crystal & case & method & remark & ionisation energy of occupied level 7, counted from the highest, degenerate levels grouped [eV] & ionisation energy of occupied level 8, counted from the highest, degenerate levels grouped [eV] & ionisation energy of occupied level 9, counted from the highest, degenerate levels grouped [eV] & ionisation energy of occupied level 10, counted from the highest, degenerate levels grouped [eV] & ionisation energy of occupied level 11, counted from the highest, degenerate levels grouped [eV] & ionisation energy of occupied level 12, counted from the highest, degenerate levels grouped [eV] \\
\hline
gaseous WCl4(NH2) & name: amidotetrachlorotungsten & G0W0@ωB97X-D3(BJ)//ωB97X-D3(BJ) & not checked against measurements & 12.0 & 12.4 & 12.9 & 12.9 & 13.3 & 13.8 \\